Simulation summary

| Crystal | System | Functional | Isotropic ¹³C hyperfine coupling a [MHz] | Axial ¹³C hyperfine coupling b (A∥ = a + 2b) [MHz] | Net spin on the atom (in its Voronoi cell) [electrons] |
|---|---|---|---|---|---|
| 3C-SiC | substitutional platinum on the silicon site (Pt_Si), 3C polytype, charge +1, spin 1/2, about C1 symmetry, nucleus: C with 3 Si at 1.86 to 1.91 Å and 1 Pt at 2.02 Å, 2.02 Å from the atom with the most spin | DD-PBE0 on HSE06 geometries | 11.5 | 12.0 | 0.118 |